1. (0001) surface of α-quartz (SiO₂) with 9.7 geminal silanol groups per nm², Al atom (in C2H6Al; bonded to 2 C, and to 2 O of the surface) of the adsorbed product of the step O-H* + AlMe3 → O-AlMe2* + CH4, adsorbate coverage of 0.70 per nm²: PBEsol ΔSCF on r²SCAN+rVV10 geometries (remark: not checked against measurements; the product may have lower forms) Al 2p3/2 XPS binding energy relative to that of Al with 3 C neighbours in trimethylaluminium vapour -0.71 eV
2. gas-phase dissociative ionization e⁻ + NbF5(NHMe2) → NbF5 + HNMe2⁺ + 2 e⁻: PBE0-D3(BJ)//ωB97X-D3(BJ) (remark: not checked against measurements) minimum energy thermochemically required for the reaction at 0 K 9.34 eV
3. Zn₂SnO₄ (P₄₁₂₂):Ce_Zn 12.5%, 3.1×10²¹ cm⁻³, neutral dopant in a periodic supercell, site coordinated by 4 O, undoped r2SCAN lattice parameters, without SOC: TASK on r²SCAN geometries (remark: not checked against measurements) ratio of doped to pristine band group velocity at the Fermi level, with supercell folding corrected for 0.97, band-unfolding weight on the Fermi surface 78 %, fraction of the band's weight on cerium at the Fermi surface 8.7 %, host band weight on the substitution site before doping (at the Fermi surface) 3.1 %
4. clean (0001) face of Al₂O₃ in the alpha phase, F atom (bonded to S; F-S 1.60 Å) of intact adsorbed SF4, adsorbate coverage of 0.73 per nm²: r²SCAN ΔSCF on r²SCAN+rVV10 geometries (remark: not checked against measurements; partly dissociated, with a bond stretched by over 18%; at best metastable, as a reacted form is lower; less sure, as electrons probably drifted into a level that the hole pulls down) ΔBE(F 1s) vs. F bonded to S at 1.56 Å in SF₄(g) -2.45 eV, final-state (screening) part of the F 1s shift (relative to F bonded to S in gaseous SF4, 1.56 Å from its heavy neighbour) -1.95 eV
5. pristine (101̄0) facet of β-phase Si₃N₄, surface N atom (bonded to H and 2 Si; donating an H bond to N; level with the adsorbate-free surface's top heavy atom) beside reacted Hf(NMe2)4 (split into C6H17HfN3 (on N and Si), H (on N) and C2H6N (on Si)), adsorbate coverage of 0.76 per nm²: HSE06 ΔSCF on r²SCAN+rVV10 geometries (remark: its lab check passed, but had no case like this; other products may be lower) N 1s core ionization energy (relative to the vacuum level of the surface with no adsorbate, calibrated using one experimental peak) 403.38 eV, N 1s relative binding energy (substrate line set to zero) -0.21 eV
6. F on O's site in amorphous In-Ga-Zn oxide (In:Ga:Zn = 2:1:2), at an O site originally bonded to Ga at 1.90 Å, In at 2.04 Å, In at 2.11 Å: HSE06 (relaxed in HSE06) (remark: a learned potential made the glass; not checked against measurements; one site in one model) Fermi level, counted upwards from the conduction band minimum, at which the ion takes two electrons and parts into a neutral O vacancy and a distant ion (charge +1) 0.51 eV
7. a-SiO_x with x = 1.75 (simulation cell: Si₄₀O₇₀), one NH3 molecule, at one cell's bottleneck, in a ring of 10 Si and 9 O atoms, centred 1.86 Å from the nearest atom of the undisturbed glass, closest contact H to O 2.09 Å: r²SCAN+rVV10 (remark: the glass is a bond-switching model; a lower path may be missing) jump length across the barrier 2.1 Å, largest net host-atom displacement for the hop across the barrier 0.7 Å, energy barrier for that single jump from its higher-energy side at coarser settings 0.07 eV, activation energy for that single hop out of the deeper well (coarser computational settings) 0.84 eV
8. InAlP₂ (space group No. 115), Ptᵢ defect: r2SCAN net atomic charge of Pt from Bader analysis, defect charge state +2 -0.78 e, net atomic charge of Pt from Bader analysis, defect charge state +1 -0.82 e, net atomic charge of Pt from Bader analysis, defect charge state 0 -0.84 e
9. a Si vacancy near the interface of SiO2 on 4H-SiC(1-100), 5.6 Å into the 4H-SiC from interface 2, at a site bonded to 4 C: HSE06 (remark: one site in one model; the defect moves or rebonds away from this site; this method missed its lab check) isotropic C1̄3 hyperfine coupling of the atom with the most spin at charge state 0 62.3 MHz
10. H-covered Si₀.₅Ge₀.₅(100) surface (2×1, 1 H on each dimer atom), etch step (*Ge)(*GeH)(*Si)SiH → the surface without it + SiH2(g) (SiH2 leaving, with its neighbour's H), at the Si that starts bonded to H at 1.49, Si at 2.36, Ge at 2.40 and Ge at 2.45 Å, whose 2.40 Å bond breaks, whose 2.36 Å bond breaks, whose 2.45 Å bond breaks, 1.22 nm² cell: rev-vdW-DF2//r²SCAN+rVV10 (remark: r2SCAN+rVV10 missed its lab check on barriers; for the first to leave a perfect terrace; one random arrangement of the alloy; other bonds change too; the products lie above the transition state; the saddle covers only part of the step) maximum energy increase from any state to any later state along the reaction path, counting desorption 4.93 eV
11. HfZrO4 (space group Pc), Mg on Hf's site next to Y on Hf's site, polar orthorhombic phase, Hf and Zr in alternate (001) planes, charge -1, atom: O with 1 O at 1.51 Å, 1 Mg at 1.99 Å, 1 Zr at 2.22 Å and 1 Y at 3.05 Å, 2.0 Å from the defect: r2SCAN O Bader charge q (ground state) -0.75 e, O Bader charge variation ΔQ with respect to the perfect lattice 0.57 e
12. RuF₂* + H* → RuF* + HF* on RuAl(110) (Al/Ru termination): optB88-vdW//rev-vdW-DF2 (remark: the same calculation in rev-vdW-DF2 missed its lab check; the saddle is only one stage's, and another may be higher; DFT didn't follow the whole path) reaction barrier referenced to the separately adsorbed reactants 1.66 eV
13. the reaction CCHCHCHC* → CHCHCHC* + C* on Al/Cu-terminated θ-CuAl2(101): rev-vdW-DF2 (remark: this method missed its lab check; the surface itself rearranges) forward activation barrier from the adsorbed reactant 1.24 eV
14. the aqueous oxidation of the In-P bond of In(OH)2(H2O)-PH2 (a cluster model of InP) by H2O2, 2 further explicit waters, etchant at 1 mol/L, multistep oxidation: B3LYP-D4/C-PCM (remark: this method missed its lab check; B3LYP-D4 and ωB97M-V disagree, so the saddle may be misplaced; the metal has fewer neighbors than in many solids, so may react far more easily than its film; the metal may hold too few waters; ωB97M-V's barriers on metals are below measured ones) G(top) − G(bottom) at 25 °C for the two points that set the ωB97M-V barrier 92.8 kJ/mol
15. Rh(CH₂CHCH₂)₃* → Rh(CH₂CHCH₂)₂(CH₂CHCH)* + H* on Rh(111) precovered with 12.7 H/nm², supercell area of 1.57 nm²: rev-vdW-DF2 (remark: this method missed its lab check on clean surfaces' barriers; an adsorbed state may be short-lived) forward activation barrier from the adsorbed reactant 0.57 eV
16. hexagonal gallium(III) nitride, (O_N + V_N) complex, charge +1, spin 1/2, about Cs symmetry, nucleus: N with 4 Ga at 1.94 to 1.95 Å, 3.73 Å from the atom with the most spin, mean of 2 alike: r²SCAN on HSE06 geometries (remark: in a test radical the isotropic part was over 25% off the all-electron value) ¹⁴N isotropic hyperfine coupling constant 14.2 MHz, nitrogen-14 anisotropic hyperfine parameter (A∥ − a)/2 1.51 MHz
17. aqueous Si–N cleavage of the Si(NH₂)(OH)₂-NHSiH₃ cluster model of SiN_x with water as the reactant and NH₃ as the promoter, with 3 extra explicit water molecules and 1 M etchant, via an associative route: ωB97M-V/C-PCM//B3LYP-D4 (remark: this method missed its lab check; in ωB97M-V/SMD it lies below a neighboring minimum, so is no barrier from that side) Gibbs free energy of the second transition state (H transfer) relative to the separated reactants at 25 °C 24.4 kJ/mol, free-energy difference at 25 °C (fifth transition state, with Si–N cleavage, minus separated reactants) 29.5 kJ/mol
18. amorphous Ga-Zn oxide (Ga:Zn = 1:5), H atom (neighbours Zn at 1.61 Å (which has 4 O), Zn at 1.62 Å (3 O); nearest O at 2.58 and 2.71 Å) at interstitial H (charge -1; as H on metal; nearest metals Zn at 1.6 Å, Zn at 1.6 Å, Zn at 2.8 Å, Zn at 2.9 Å and Zn at 3.2 Å): r2SCAN (remark: such values missed their lab check, which had only other elements; a learned potential made the glass; usually not the lowest form at this charge; includes a lasting rearrangement of the glass) ²H quadrupolar coupling constant (C_Q) 0.095 MHz, EFG tensor asymmetry 0.19
19. monoclinic (P21/c) Hf0.5Zr0.5O2 with Sc on 12.5% of the cation sites and Mo on 6.25% of the cation sites, stress-free, one quasi-random Hf13Zr13Sc4Mo2O64 cell: r²SCAN+rVV10 ECN(Mo) 5.9, average bond distance of Mo to its bonded neighbors 1.952 Å, ECN(O) 3.3, average bond distance of O to its bonded neighbors 2.115 Å
20. reaction HCl* → Cl* + H* on Si/Ti-terminated C54-TiSi2(131) (axes a < b < c): harmonic transition-state theory on r²SCAN+rVV10//rev-vdW-DF2 (remark: the same calculation in rev-vdW-DF2 missed its lab check on barriers; no saddle, as the path falls straight to the products; a reactant or product has no intact minimum) 300 °C reverse rate constant per site at unit coverages, log10(k/s⁻¹) -5.0
21. hydroxylated m-HfO₂(1̄11) with terminal and bridging OH coverages of 2.3 and 2.3 nm⁻², surface Hf atom (bonded to 7 O; 1.5 Å below the adsorbate-free surface's top heavy atom) beside reacted Ta(NtBu)(NEt2)3 (turned into C16H40N4Ta (with H from the slab, on O)), adsorbate coverage of 0.57 per nm²: r²SCAN on r²SCAN+rVV10 geometries (remark: other products may be lower) ground-state QTAIM charge of Hf 2.67 e, Bader charge on Hf in the core-hole state, including the charge of the hole 2.81 e
22. amorphous oxide with a metal composition of In:Ga:Zn = 1:1:4, Zn atom (bonded to 4 O; 2.60 Å from the defect) at an O vacancy holding two H (charge 0; as two H on metals; the missing O was bonded to 1 In, 1 Ga and 2 Zn; nearest metals Ga at 1.8 Å, Zn at 2.1 Å, In at 2.4 Å, Zn at 2.6 Å and Ga at 3.3 Å): r2SCAN (remark: not checked against measurements; a learned potential made the glass; with the core hole its sign may differ) initial-state Zn 1s core-level binding energy shift relative to the Zn average in the defect-free film -0.16 eV, ΔEB(Zn 1s, initial state) with respect to the same site in the defect-free cell -0.07 eV
23. amorphous In-Zn oxide (In:Zn = 2:1), In atom (bonded to 5 O; 3.04 Å from the defect) at interstitial H (charge +1; as a hydroxyl; nearest metals In at 2.6 Å, In at 2.7 Å, In at 3.0 Å, In at 3.1 Å and In at 3.1 Å): r2SCAN (remark: such values missed their lab check, which had only other elements; a learned potential made the glass; includes a lasting rearrangement of the glass) ¹¹⁵In quadrupolar coupling constant C_Q 175 MHz, EFG tensor asymmetry 0.45
24. a single Ir adatom at a B step (with a triangular microfacet) of Os(0001): r²SCAN+rVV10 (remark: this method missed its lab check on metal adatoms) adsorption energy at the step foot, relative to the free atom (negative = bound) -7.050 eV